DFT results

Within r²SCAN, SmBS3 (Pna21) (at 600 K) is found to have a lattice thermal conductivity (a) of 0.88 W/(m K), a lattice thermal conductivity (b) of 0.81 W/(m K) and a lattice thermal conductivity (c) of 1.1 W/(m K). Within HSE06 + SOC, CB electrons in Ba$_3$ThSe$_7$ (Imm2, orthorhombic) is found to have a highest power factor over relaxation time (300 K) of 14 ×10¹⁰ W/(m K² s), a highest power factor over relaxation time (600 K) of 29 ×10¹⁰ W/(m K² s) and a highest power factor over relaxation time (900 K) of 41 ×10¹⁰ W/(m K² s).